Computed values

When Mg3Ir2RhIn3 (space group P-62m, hexagonal) is calculated with PBEsol, the density of states within about 0.2 eV of the Fermi level is 0.392 states/eV per atom, the shear modulus (Hill average) is 44.29 GPa, the Young's modulus (Hill average) is 118.0 GPa, the elastic constant C11 is 202.3 GPa, the elastic constant C12 is 115.5 GPa and the elastic constant C13 is 73.54 GPa.

When a (001) slab of Hf2Mo2C3 (space group C2/m, monoclinic) (film thickness 15.6 Å) is calculated with r2SCAN+rVV10, the density of states within about 0.2 eV of the Fermi level is 0.449 states/eV per atom.